Calculated properties

r²SCAN+rVV10//rev-vdW-DF2 gives the reaction CH3OH* → CH3* + OH* on Mo(321) precovered with 1.2 C6H6 per nm² (1.67 nm² cell) (remark: the same calculation in rev-vdW-DF2 missed its lab check on clean surfaces' barriers; any barrier to entering the layer is left out) an energy of the transition state relative to the gas-phase reactant of -0.34 eV.